Simulation summary

HSE06 hybrid DFT gives Ti replacing Ca (Ti_{Ca}) (4-fold site) in Ca5Pd2 [P-1] (sublattice concentration 1/20) a substitution energy of 1.6 eV.
r²SCAN+SOC gives W replacing Sc (W_{Sc}) in ScRhAu2 [P4/mmm] (sublattice concentration 1/8) (remark: doubtful: it includes the strain energy of another functional's geometry) a substitution energy of 5.1 eV.
DFT-LDA gives Pb replacing In (Pb_{In}) in CuInSiTe4 [I-4] (sublattice concentration 1/5) (remark: doubtful: it includes the strain energy of another functional's geometry) a substitution energy of 1.0 eV.
DFT-LDA gives Br substituting for S (site 3 of 5) in MgZn7S5Se3 [Cm] (1 in 10) (remark: doubtful: it includes the strain energy of another functional's geometry) a substitution energy of 1.7 eV.
r2SCAN meta-GGA gives Pd replacing Nb (Pd_{Nb}) in 1T-NbS2 [P-3m1] (sublattice concentration 1/9) (remark: doubtful: it includes the strain energy of another functional's geometry) a substitution energy of 3.3 eV.
HSE06 hybrid DFT gives Sb replacing Ge (Sb_{Ge}) (site 3 of 3) in Sn3Ge3Se2Te4 [P1] (sublattice concentration 1/6) (remark: doubtful: it includes the strain energy of another functional's geometry) a substitution energy of 0.7 eV.
GGA-PBEsol gives Ga substituting for In in YScInAl [P4mm] (1 in 8) a substitution energy of -0.2 eV.
DFT-LDA predicts that S substituting for Se (site 4 of 8) in Cd4HgZn3Se8 [P3m1] (1 in 24) (remark: doubtful: it includes the strain energy of another functional's geometry) has a substitution energy of -0.4 eV.
rev-vdW-DF2 predicts that Re substituting for Ir in Ir [I4/mmm] (1 in 36) (remark: doubtful: it includes the strain energy of another functional's geometry) has a substitution energy of -0.7 eV.
BEEF-vdW gives Pb substituting for Ag in Ag2HgSnSe2Te2 [C2] (1 in 8) (remark: doubtful: it includes the strain energy of another functional's geometry) a substitution energy of -0.1 eV.
SOGGA gives Li replacing Nb (Li_{Nb}) in A15 Nb3Sn (sublattice concentration 1/24) (remark: doubtful: it includes the strain energy of another functional's geometry) a substitution energy of 0.6 eV.
SOGGA predicts that Ti replacing Zr (Ti_{Zr}) (site 2 of 3) in Zr3W3Al2C4 [P3m1] (sublattice concentration 1/12) (remark: doubtful: it includes the strain energy of another functional's geometry) has a substitution energy of 0.0 eV.
HSE06 hybrid DFT gives Ti replacing Zr (Ti_{Zr}) in ScHfZr2N [P2/m] (sublattice concentration 1/12) a substitution energy of 0.3 eV.
MACE-MPA-0 (machine-learned potential) gives Cu replacing Au (Cu_{Au}) in Pt3Au2 [P-3m1] (sublattice concentration 1/14) a substitution energy of -0.5 eV.
OFR2 predicts that S replacing N (S_{N}) (next to 2 Hf and 4 Zr) in Hf2Zr2N3 [P-1] (sublattice concentration 1/12) (remark: doubtful: it includes the strain energy of another functional's geometry) has a substitution energy of 2.4 eV.
r²SCAN+D3(BJ) predicts that Sb replacing Se (Sb_{Se}) (site 4 of 4) in W3MoSe8 [P-6m2] (sublattice concentration 1/24) has a substitution energy of 2.4 eV.
AM05 gives In replacing Cu (In_{Cu}) in cuprite Cu2O (sublattice concentration 1/32) (remark: doubtful: it includes the strain energy of another functional's geometry) a substitution energy of 0.0 eV.
GGA-PBEsol predicts that Co substituting for Ni in NiRh2S4 [I41/amd] (1 in 4) has a substitution energy of 0.1 eV.
optB88-vdW gives Sn replacing As (Sn_{As}) in La2PdZnAs2O2 [P-4m2] (sublattice concentration 1/8) (remark: doubtful: it includes the strain energy of another functional's geometry) a substitution energy of 0.6 eV.
r²SCAN-L predicts that Pb replacing As (Pb_{As}) (5-fold site) in La2Pd4As3Te [C222] (sublattice concentration 1/9) (remark: doubtful: it includes the strain energy of another functional's geometry) has a substitution energy of 0.8 eV.
HSE06 hybrid DFT predicts that Li replacing Si (Li_{Si}) (site 5 of 5) in SiC [P3m1] (sublattice concentration 1/35) (remark: doubtful: it includes the strain energy of another functional's geometry) has a substitution energy of 6.1 eV.
r2SCAN meta-GGA predicts that Si replacing O (Si_{O}) (next to 4 La) in La2Zr2O7 [Fd-3m] (sublattice concentration 1/28) has a substitution energy of 11.5 eV.
DFT-LDA gives Br replacing Cl (Br_{Cl}) in Cs2SnCl2At2 [I4/mmm] (sublattice concentration 1/10) a substitution energy of 0.2 eV.
DFT-LDA predicts that Bi replacing Si (Bi_{Si}) in Cu2SiSe3 [Cmc21] (sublattice concentration 1/6) (remark: doubtful: it includes the strain energy of another functional's geometry) has a substitution energy of 1.4 eV.